First-principles data

r2SCAN on r2SCAN+rVV10 geometries predicts that a surface O atom (bonded to Hf, and to Hf of the adsorbate; accepting an H bond from O; level with the adsorbate-free surface's top heavy atom) beside the adsorbed product of the step O-H* + HfCp2Me2 → O-Hf(C5H5)2Me* + CH4 on HfO2(-111) (monoclinic, hydroxylated, 2.3 terminal OH nm⁻² + 2.3 bridging OH nm⁻²) (0.76 nm⁻² coverage) (remark: the product may have lower forms) has a ground-state QTAIM charge of O of -1.26 e and a Bader charge on O in the core-hole state, including the charge of the hole of -0.77 e.